Task: estimate the ωB97X-D3(BJ) result for the gas-phase insertion Al(CH3)3 + SiCl2 → Al(SiCl2CH3)(CH3)2.
Answer: change in entropy from reactants to products at 298 K and 1 bar -151.1 J/(mol K) and zero-point energy correction to the reaction enthalpy 9.6 kJ/mol

Task: estimate the PBEsol on r2SCAN+rVV10 geometries result for a ferroelectric Pca2_1 Hf$_{0.5}$Zr$_{0.5}$O$_2$(111) film sandwiched between Ru(0001) electrodes under short-circuit conditions (hcp ruthenium strained onto a cation-ordered film of 6 cation planes, sharp-interface monodomain model, P relative to the cubic CaF₂-type structure, 1/2 nitrogen atom inserted per terminal cation at the upper interface, polarized from top to bottom) (remark: not checked against measurements).
Answer: change in electron barrier height at the top interface relative to the stoichiometric interface 0.27 eV

Q: What does ωB97M-V//ωB97X-D3(BJ) give for loss of a neutral Ge atom on electron ionization of gaseous Ge(CF$_3$) to leave CF$_3$⁺ and 2 free electrons (remark: not checked against measurements; an atom's spin-orbit lowering may be too small)?
A: The thermochemical threshold E$_{th}$(0 K) is 11.54 eV.

Task: estimate the scalar-relativistic r2SCAN result for a neutral N atom interacting with a neutral Re atom in vacuum (positive sign corresponds to δ+ on Re, lowest electronic state obtained).
Answer: dipole moment at a separation of 1.1 Å -0.41 D, dipole moment at a separation of 1.2 Å 0.58 D, dipole moment at a separation of 1.3 Å 0.23 D, dipole moment at a separation of 1.4 Å 1.01 D and dipole moment at a separation of 1.5 Å 1.63 D

Task: estimate the PBEsol ΔSCF on r2SCAN+rVV10 geometries result for an F atom (in F2Si; bonded to Si; one of 2 alike) of reacted SiF2 (turned into F2HOSi (with OH from the slab, on Si)) on (101) face of alpha-cristobalite SiO$_2$ carrying 4.9 hydroxyls per square nanometre as single silanols (surface concentration Γ = 0.61 nm⁻²) (remark: not checked against measurements; other products may be lower).
Answer: F 1s core-level shift with respect to Si-bound F in gaseous SiF$_2$ -0.87 eV

Q: What does HSE06-D3(BJ)//r2SCAN+rVV10 give for the reaction Ca* + F* + CH3COOH(g) → Ca(CH3COO)* + HF(g) at a top Ca atom (originally bonded to 7 F) on (111)-oriented CaF$_2$ surface (1.52 nm² slab cell) (remark: not checked against measurements)?
A: The reaction energy of the ligand's uptake is 0.04 eV.

Q: What does HSE06 on r2SCAN+rVV10 geometries give for a van der Waals stack of two oppositely oriented HfS$_2$ monolayers in the AbC AcB arrangement (at 1 GPa vertical pressure, sites listed from the bottom up, capitals for anions) (remark: not checked against measurements)?
A: The change in average atomic-site electrostatic potential from the bottom layer to the top layer is 18.4 mV.

Task: estimate the DFT (r2SCAN) result for an In atom (bonded to 6 O; to 5 O without the defect; 2.76 Å from the defect) at interstitial H (charge +1; as a hydroxyl; nearest metals In at 2.7 Å, In at 2.8 Å, In at 2.8 Å, In at 3.0 Å and In at 3.0 Å) in a-InGaO (In:Ga = 3:1) (remark: not checked against measurements; a learned potential made the glass; includes a lasting rearrangement of the glass; without the cell's charged background, about 0.2 eV higher per unit of positive charge; with the core hole its sign may differ).
Answer: initial-state In 1s binding energy relative to the average for indium in the defect-free film 0.30 eV and In 1s binding energy shift without final-state effects, relative to the same atom in the absence of the defect 0.36 eV